Computed values

compound  symmetry  case  method  remark  result  observed
Al1 B1 C1 O1  P3m1, trigonal  -  rev-vdW-DF2  -  lowest optical phonon frequency at Γ (imaginary shown as negative) 135.6 cm⁻¹  -
Al7 Ga1 N8  Pm, monoclinic  point defect C$_{N}$ (site 2 of 8), 12.5% C  DFT-PBEsol  doubtful  total spin moment per cell 0.233 μ_B; maximum site-projected spin moment 0.052 μ_B  -
Hf1 O8 Zr3  Amm2, orthorhombic  point defect N$_{O}$ (site 1 of 6), 12.5% N  DFT-PBEsol  -  total spin moment per cell 1 μ_B; maximum site-projected spin moment 0.230 μ_B  -
Al1 As1 (110) surface  -  8.1 Å film  DFT-r2SCAN  -  electron affinity (EA) 4.18 eV  Al1 As1 (F-43m): electron affinity = 3.5 eV (300 K)